With DFT-r2SCAN, we obtain for fergusonite LuNbO4 (C2/c) a bulk over shear modulus of 2.50, a longitudinal sound speed of 5.67 km/s, a transverse sound speed of 2.89 km/s, a mean sound speed of 3.24 km/s, a Debye temperature of 423 K and a minimum lattice thermal conductivity of 1.2 W/(m K).
With DFT-r2SCAN, we obtain for CsCl-type VMn (remark: metallic, and in good metals electrons carry most of the heat) a bulk over shear modulus of 1.08, a longitudinal sound speed of 5.47 km/s, a transverse sound speed of 3.52 km/s, a mean sound speed of 3.86 km/s, a Debye temperature of 487 K and a minimum lattice thermal conductivity of 1.2 W/(m K).